Compound  Symmetry  Case  Functional  Remark  ΔE$_{sub}$ [eV]
hexagonal Ti$_{4}$GaSiC$_{2}$  P$\bar{6}$m2, No. 187  mercury atom occupying a gallium lattice site (HgGa), sublattice concentration 1/4  revTPSS  doubtful: it includes the strain energy of another functional's geometry  0.86
orthorhombic Ga$_{5}$AlSb$_{6}$  Pmm2, No. 25  zinc atom occupying a gallium lattice site (ZnGa) (site 2 of 3), sublattice concentration 1/10  rVV10  doubtful: it includes the strain energy of another functional's geometry  0.26
monoclinic Cu$_{3}$Si  C2/m, No. 12  bismuth atom occupying a silicon lattice site (BiSi), sublattice concentration 1/8  vdW-DF3-opt2  doubtful: it includes the strain energy of another functional's geometry  1.68
Cs2PbCrCl6  I4/m  Bi substituting for Pb, 1 in 4  HSE06 hybrid DFT  doubtful: it includes the strain energy of another functional's geometry  1.94